## SiCl3 adsorbed on Si-terminated NiSi2(111) precovered with 3.5 CH3 per nm², 1.15 nm² cell
optB88-vdW//rev-vdW-DF2 results
remark: the same calculation in rev-vdW-DF2 missed its lab check on clean surfaces
formation energy (against HCl(g), SiH4(g) and H2(g)): -3.39 eV
change in adsorption energy from the clean surface (positive if weaker): 0.09 eV

## interstitial hydrogen near the interface between amorphous Al$_2$O$_3$ and bixbyite In$_2$O$_3$(001), 2.1 Å into the bixbyite In2O3 from interface 1, bonded to 1 O at charge +1, bonded to 1 In at charge -1, Fermi level at the VBM of bixbyite In2O3, against H2 molecules
HISS results
remark: one site in one model; its depth differs with its charge; not checked against measurements
formation energy (charge +1): -3.48 eV

## Zn on Al's site near the interface of amorphous Al2O3 on amorphous InGa3Zn2O8, 2.0 Å into the amorphous Al2O3 from interface 2, at a site bonded to 4 O, Fermi level at the VBM of amorphous InGa3Zn2O8, against hcp Zn and fcc Al
HISS results
remark: one site in one model; a hybrid's energy for a metal is a doubtful reference; not checked against measurements
formation energy (charge 0): 5.70 eV
formation energy (charge -1): 7.80 eV

## interstitial O near the interfaces of SiO$_2$ on 4H-SiC(0001) and (000-1), 0.3 Å into the 4H-SiC from interface 1, the Si face, (0001), of 4H-SiC against SiO2, bonded to 1 C + 1 Si at charge 0, bonded to 4 Si at charge -2, Fermi level at the VBM of 4H-SiC, against O2 molecules
HISS results
remark: one site in one model; its depth differs with its charge; not checked against measurements
formation energy (charge -1): 5.80 eV
formation energy (charge -2): 7.10 eV

## interstitial Zn atom in the vicinity of the a-HfO$_2$/a-In$_3$GaZn$_2$O$_8$ interface, 3.9 Å into the amorphous HfO2 from interface 2, bonded to 5 O at charge +2, Fermi level at the VBM of amorphous In3GaZn2O8, against hcp Zn
HSE06 results
remark: one site in one model; a hybrid's energy for a metal is a doubtful reference; not checked against measurements
formation energy (charge +2): -5.37 eV

## Mg replacing Hf near the interface of an amorphous HfO$_2$ layer on amorphous SiO$_2$, interface 2, 0.2 Å into amorphous SiO$_2$, O coordination 7, Fermi energy at the top of the a-HfO$_2$ valence band, referenced to hcp Mg and hcp Hf
HISS results
remark: one site in one model; a hybrid's energy for a metal is a doubtful reference; not checked against measurements
formation energy (charge -1): 8.86 eV

## a Si vacancy near the interface of SiO2 on Si(001) (model 3), 0.5 Å into the Si from interface 1, at a site bonded to 4 Si, Fermi level at the VBM of Si, against Si
r2SCAN results
remark: one site in one model; not checked against measurements
formation energy (charge -1): 2.25 eV

## SiCH3 adsorbed on Si-terminated HfSi(210) (axes b < c < a)
RPBE//rev-vdW-DF2 results
remark: the same calculation in rev-vdW-DF2 missed its lab check
formation energy (against CH4(g), SiH4(g) and H2(g)): 0.80 eV

## SiH3SiH2SiH2 adsorbed on Si-terminated MnP-type RhSi(011) (axes b < a < c) precovered with 4.4 PF3 per nm², 1.58 nm² of surface per periodic cell
r2SCAN+rVV10//rev-vdW-DF2 results
remark: the same calculation in rev-vdW-DF2 missed its lab check on clean surfaces
formation energy (against SiH4(g) and H2(g)): -0.53 eV
change in adsorption energy from the clean surface (positive if weaker): 1.49 eV

## O vacancy near the interface of ZrO$_2$/SiO$_2$ on the Si(001) substrate, 2.8 Å into the amorphous ZrO2 from interface 3, the second interface of SiO2 with ZrO2, at a site bonded to 4 Zr, Fermi level at the VBM of Si, against O2 molecules
HSE06 results
remark: one site in one model; the defect moves or rebonds away from this site; a lower structure may be missing; not checked against measurements
formation energy (charge +2): 4.47 eV

## atomic hydrogen adsorbed on the Si-terminated (10$\bar{1}$2) surface of NbSi$_2$ with 9.1 preadsorbed chlorine atoms per nm², 1.53 nm² of surface per periodic cell
r2SCAN+rVV10//rev-vdW-DF2 results
remark: the same calculation in rev-vdW-DF2 missed its lab check on clean surfaces; the surface itself rearranges; the layer rearranges into a lower form than its reference; the layer has a lower arrangement that the search missed; the search may have missed a lower arrangement of the layer; may include a further rebuilding of the surface
formation energy (against H2(g)): -0.28 eV
change in adsorption energy from the clean surface (positive if weaker): 0.26 eV

## Al(dmap)Cl adsorbed on Al-terminated Ni2Al3(10-11), dmap: 1-dimethylamino-2-propoxide
optB88-vdW//rev-vdW-DF2 results
remark: the same calculation in rev-vdW-DF2 missed its lab check
formation energy (against Al(s), CH4(g), H2O(g), NH3(g), HCl(g) and H2(g)): -0.32 eV